## MgScPdIn [F-43m, no. 216]
DFT-HSE06 results
K<sub>0</sub>: 82 GPa

## NbSbO5 [P4/n]
PET-OMat-S (machine-learned potential) results
K<sub>0</sub>: 48 GPa

## LaYAl<sub>2</sub>In<sub>2</sub> [P-3m1, no. 164]
DFT-PBEsol results
K<sub>0</sub>: 69 GPa

## Mo<sub>3</sub>Co [Cmmm, no. 65]
DFT-PBEsol results
K<sub>0</sub>: 277 GPa

## Eu2Rh4AsP3 [Amm2]
PET-OMat-S (machine-learned potential) results
K<sub>0</sub>: 81 GPa

## delafossite AgAlO<sub>2</sub> [R-3m, no. 166]
DFT-r2SCAN results
K<sub>0</sub>: 176 GPa

## CaAgO<sub>2</sub> [C2/m, no. 12]
MACE-MPA-0 (machine-learned potential) results
remark: doubtful
K<sub>0</sub>: 87 GPa

## Rb2SrIn [P4/mmm]
rev-vdW-DF2 results
K<sub>0</sub>: 7 GPa

## CaHfSi<sub>2</sub>O<sub>7</sub> [C2, no. 5]
SevenNet-0+D3(BJ) (machine-learned potential) results
K<sub>0</sub>: 137 GPa

## Au<sub>2</sub>Ga<sub>2</sub>S<sub>3</sub>Se [C2, no. 5]
GAM results
K<sub>0</sub>: 23 GPa

## SnZnS<sub>2</sub> [P-3m1, no. 164]
DFT-PBEsol results
K<sub>0</sub>: 72 GPa

## Zr<sub>2</sub>RhGe [P2<sub>1</sub>/m, no. 11]
SevenNet-0 (machine-learned potential) results
K<sub>0</sub>: 136 GPa